Simulation summary

| Compound | Space group | Theory | Remark | Energy relative to the P4/nmm structure [meV/atom] |
|---|---|---|---|---|
| tetragonal tungsten trioxide | No. 130 | WC | - | -4.48 |
| tungsten trisulfide | No. 127 | vdW-DF-C09 | doubtful: it includes the strain energy of another functional's geometry | -68.09 |